We ran r²SCAN on Cu2MnTiS2Se2 [Fmm2] (remark: not the ground state) and found that its theoretical band gap is 0.7 eV. Experimentally, unstrained BP (adamantine, F-43m) has a band gap of 2.0 eV (300 K). We ran GFN1-xTB (tight binding) on wurtzite BP ((10-10)-plane biaxial strain: +0.5%) and found that its theoretical band gap is 2.5 eV. We ran optB88-vdW on Ta2WVC4 [Pmm2] and found that its theoretical band gap is 0.0 eV. When PtSeTe [P21/m] is calculated with HSE06, the theoretical band gap is 0.0 eV. We ran r²SCAN0 on KAs4O6I [P6/mmm] and found that its theoretical band gap is 4.6 eV. We ran r²SCAN on CaCo2Si2 [I4/mmm] ((001)-plane biaxial strain: -1.2%) and found that its theoretical band gap is 0.0 eV. We ran HSE12s on NiAlGa [Amm2] (on the lattice of NiZnGa) and found that its theoretical band gap is 0.0 eV. When SrPd4Ag [F-43m] is calculated with revTPSS, the theoretical band gap is 0.0 eV. When Pb3MgGeTe5 [R3m] is calculated with HSE06, the theoretical band gap is 1.0 eV. We ran SG4 on Bi2S2BrI [Pmm2] (with the lattice vectors of Lu2S2BrI) and found that its theoretical band gap is 1.6 eV. We ran GW (G0W0 from r²SCAN) on MgS [P42/mnm] and found that its theoretical band gap is 5.4 eV. We ran HSE06 on GaGeSi6 [R3] and found that its theoretical band gap is 0.0 eV.